First-principles data

Hf2WMoN4 (No. 12), at 3 GPa / AM05 / electronic DOS in a window of about ±0.2 eV centered on the Fermi energy 0.245 states/eV per atom
tungsten dioxide (No. 136), on the lattice of HfO2 / DFT (r2SCAN) / electronic DOS in a window of about ±0.2 eV centered on the Fermi energy 0.823 states/eV per atom